- gas-phase silylation reaction HfCl4 + Si2H6 → Hf(SiH3)Cl3 + SiH3Cl: CCSD(T)//ωB97X-D3(BJ) (remark: not checked against measurements; its basis overbinds saddles with such heavy atoms, so the barrier is probably too low) ΔH‡(298 K) relative to separated reactants on the singlet surface 158.3 kJ mol⁻¹
- gas-phase dissociation PhNHMe → Ph + NHMe, parent molecule: N-methylaniline: ωB97M-V//ωB97X-D3(BJ) (remark: not checked against measurements) bond cleavage energy at 0 K 4.30 eV
- gas-phase dissociation MoO(NMe2) → Mo(NMe2) + O: ωB97M-V//ωB97X-D3(BJ) (remark: not checked against measurements) bond cleavage energy at 0 K 6.55 eV
- gaseous ClF5, name: chlorine pentafluoride: ωB97M-V//ωB97X-D3(BJ) cation energy change on optimisation from the neutral molecule's geometry -0.73 eV, anion energy change on optimisation from the neutral molecule's geometry -2.68 eV
- rutile GeO$_2$ (P4$_2$/mnm), cerium replacing germanium: DD-RSH-CAM (remark: not checked against measurements) ZPL position for electron capture by a center of charge +1 4.23 eV, structural relaxation energy after a defect of charge +1 captures an electron 1.51 eV, mean energy of the phonons coupled to electron capture by a center of charge +1 65 meV, lower bound on the Huang–Rhys factor S for electron capture in charge state +1 23.2, classical electron capture barrier ΔEb (initial charge +1) 1.23 eV, luminescence peak if a centre of charge +1 captures an electron radiatively 2.72 eV
- bare TiN(100), reaction [C6H13S]* + Ru(EtCp)2 → EtCp* + [C6H13S]Ru(EtCp) (Ru(EtCp)2 = bis(ethylcyclopentadienyl)ruthenium) at a full inhibitor layer of hexanethiol (bound by HexSH → C6H13S* + ½ H2; 5.6 per nm²), 1.78 nm² cell, gas at 10 Pa: transition-state theory on rev-vdW-DF2//r2SCAN+rVV10 (remark: not checked against measurements; a surface atom is drawn up, over an unknown barrier; from a constrained structure, not a true saddle; its electronic state is in doubt; the final products' energy is unknown; with estimated vibrations) log10(r_net / s⁻¹) per site at 150 °C, competing reactions neglected -126.3, log10(r_net / s⁻¹) per site at 250 °C, competing reactions neglected -102.4, log10(r_net / s⁻¹) per site at 350 °C, competing reactions neglected -86.1
- Al on W's site in free-standing monolayer 2H-WS2: HSE (remark: the spin is unsure; such sites, shapes and spins missed their lab check) N_↑ − N_↓ (q = +1) 2 Bohr magnetons, N_↑ − N_↓ (q = 0) 3 Bohr magnetons, N_↑ − N_↓ (q = -1) 2 Bohr magnetons
- zinc-blende GaAs (No. 216), Sn(Ga), +1 charge state, 1 × 10²⁰ defects per cm³, excluding phonon scattering by free carriers: PBEsol (partly with r2SCAN force constants) + T-matrix and Boltzmann transport (remark: the same calculation in r2SCAN missed its lab check on dopants that give free carriers) lattice thermal conductivity κL at 300 K in the mass-only approximation for defect scattering 30.3 W/(m K)
- BaPd2Bi2 (P21/m), r2SCAN structure, axes b < a < c: HSE06 + Boltzmann transport with a constant mean free path (remark: not checked against measurements; without dispersion, so weakly bound layers or chains may lie too far apart) transverse orbital magnetoresistance ratio averaged over three axes for field times mean free path of 100 T nm 3.3 %, transverse orbital magnetoresistance ratio averaged over three axes for field times mean free path of 1000 T nm 66 %, longitudinal orbital MR (three-axis average, field × mean free path = 100 T nm) 1.7 %, longitudinal orbital MR (three-axis average, field × mean free path = 1000 T nm) 24 %
- tetragonal (P42/nmc) HfO2 with Zr on 25% of the cation sites, with the dopants filling adjacent cation planes in turn, normal to the polar phase's b axis, stress-free, Hf24Zr8O64 cell: HSE06 on r2SCAN+rVV10 geometries (remark: the same calculation in r2SCAN+rVV10 missed its lab check) energy referenced to the polar Pca21 structure 65.9 meV per formula unit
- hydroxylated α-cristobalite SiO2(101) (single silanols, 4.9 OH/nm²), N atom (bonded to 2 C and Al) of intact adsorbed Al(NMe2)3, adsorbed at an areal density of 0.61/nm²: PBEsol ΔSCF on r2SCAN+rVV10 geometries (remark: its lab check passed, but had no case like this; at best metastable, as a reacted form is lower) N 1s BE (vs. E_vac of the adsorbate-free surface, one-point calibration to experiment) 403.40 eV
- Be-substituted wurtzite ZnO (25% cation-site substitution), film orientation (0001), -1% biaxial strain, Zn36Be12O48 simulation cell, one quasi-random structure: GGA-PBEsol (remark: not checked against measurements) longitudinal acoustic velocity along c (open circuit) 6.99 km/s
- In_Si in IrSi(011) (Si termination, depth 1.5 Å), b < a < c setting: rev-vdW-DF2 (remark: metastable, as the impurity lies lower away from the site) Δz of In from the topmost clean-surface atoms (positive outward) -1.62 Å, In displacement from the ideal lattice site 0.32 Å, shortest d(In–Ir) 2.62 Å, shortest d(In–Si) 2.75 Å, AIM atomic charge q_In 0.69 e, maximal displacement magnitude among host atoms 0.44 Å
- V_O defect in amorphous Ga-Zn oxide, Ga/Zn = 1/2, 156-atom supercell, sample 3: r²SCAN (remark: a learned potential made the glass; not checked against measurements; the RPA puts such levels lower in energy) +2/0 transition level depth below the conduction band edge, from the global-minimum site of each charge state 0.12 eV
- AlNi (No. 221), vacancy-mediated migration of manganese, Al sublattice, paired with V_Al, rich limits at the elemental references or the onset of spontaneous vacancy formation, other compounds not considered: PBEsol on r2SCAN geometries (remark: the same calculation in r2SCAN missed its lab check; diffusion in real samples may be far faster) Q with thermal equilibrium vacancies (Ni-rich limit) 3.18 eV, Q with thermal equilibrium vacancies (Al-rich limit) 4.30 eV
- monoclinic ZrO2(-111), hydroxylated (4.5 bridging OH per nm²), reaction [C4H10O3P]H* + MoO2Cl2 → [C4H10O3P]MoO2Cl* + HCl at a full inhibitor layer of butylphosphonic acid (bound by BuPO3H2 + OH* → PC4H10O3* + H2O; 4.5 per nm²), A = 1.33 nm², P = 10 Pa: transition-state theory on optB88-vdW//r2SCAN+rVV10 (remark: not checked against measurements; a chelated product may be lower; an unconfirmed saddle; the reference layer relaxed to a lower form; with estimated vibrations) log10 of the reverse rate constant in s⁻¹ at 400 °C 8.2
- polar orthorhombic (Pca21) HfO2 with Y on 6.25% of the cation sites and compensating vacancies on 1.56% of the O sites, film orientation (001), biaxial strain -2%, alloy model: one Hf30Y2O63 SQS, domain state: single, tensor axes: 1 = long axis, 3 = P direction from the fluorite reference: r²SCAN (remark: not checked against measurements) effective piezoelectric coefficient d33,f of a clamped film along the film normal -1.56 pm/V
- Ir (No. 225), uniaxial tension along [100] superimposed on a constant hydrostatic tensile stress of 2 GPa, other stress components relaxed, stress and strain relative to the hydrostatic state: r²SCAN (remark: past the first instability in r2SCAN) smallest Christoffel matrix eigenvalue ρv² over all directions at 12.5% tensile strain 90.8 GPa, smallest Christoffel matrix eigenvalue ρv² over all directions at 15% tensile strain 60.0 GPa, smallest Christoffel matrix eigenvalue ρv² over all directions at 17.5% tensile strain 27.2 GPa
- M-phase (P21/c) HfO2 (-111) film with 6 layers of metal ions and vacuum on both sides, bare, doped with 1 Si for Hf per 44 Å² cell, dopants in the outermost cation layer: r2SCAN+rVV10 (remark: not checked against measurements; the k-mesh can miss a band edge) E_vac − E_VBM at the surface closest to the dopants 7.60 eV, ionization energy I of the face farther from the dopants 6.85 eV, χ (dopant-side surface) 3.40 eV, electron affinity (EA) at the face farther from the dopants 2.64 eV, calculated energy gap (counting any surface states) 4.2 eV
- α-AlF3(01-12) + 1 AlF3, ligand transfer F* + GaCl3 → Cl* + GaFCl2, which hands Cl to the added Al atom (originally bonded to 5 F), surface area of 1.92 nm² per cell: RPBE//r2SCAN+rVV10 (remark: not checked against measurements) energy of adsorption before the reaction step (negative if bound) -0.42 eV, energy change of reaction, separated reactants to products after desorption 0.63 eV, ΔE from separated reactants to adsorbed products, prior to desorption 0.26 eV, ΔE_des of the gaseous product 0.37 eV
- amorphous In2O3 (a-In2O3), O atom (bonded to 4 In; 3.42 Å from the defect) at interstitial H (charge -1; as a hydroxyl; nearest metals In at 2.6 Å, In at 2.7 Å, In at 3.0 Å, In at 3.2 Å and In at 3.2 Å): HSE06 on r2SCAN geometries (remark: such values missed their lab check; a learned potential made the glass; it may ionize in a larger cell; metals trap two of the electrons, and in HSE06 such forms are almost never as stable as charge +1; includes a lasting rearrangement of the glass) electric quadrupole coupling constant C_Q of the O-17 nucleus 2.07 MHz
- elementary step CH3CH* → CH3C* + H* on Si-terminated MoSi2(10-11) (hexagonal phase): optB88-vdW//rev-vdW-DF2 (remark: not checked against measurements) reaction energy with each species adsorbed separately 0.25 eV
- Ru (No. 194), adsorbed Cl* on the (0001) facet, unreconstructed, with the A step (close-packed, with a square microfacet), on the vicinal (01-19) surface with terraces 10.5 Å wide on average, between A and B steps in turn, one Cl per 8.1 Å of step, with Cl at the step, in an fcc hollow, bonded to 1 Ru of the step's foot and 2 Ru of the terrace: GGA-PBEsol vertical position with respect to the bulk-terminated step edge (positive upward) -0.26 Å, lateral offset from the unrelaxed step edge toward the lower terrace 3.19 Å, shortest Cl-Ru interatomic distance 2.44 Å
- gas-phase ion-pair formation e⁻ + n-C3F7OCF=CF2 → CF2CFOCF2CF2⁺ (rearranged) + CF3⁻ + e⁻, parent molecule: perfluoro(propyl vinyl ether): B2GP-PLYP-D3(BJ)//ωB97X-D3(BJ) (remark: not checked against measurements) 0 K thermochemical threshold energy 10.33 eV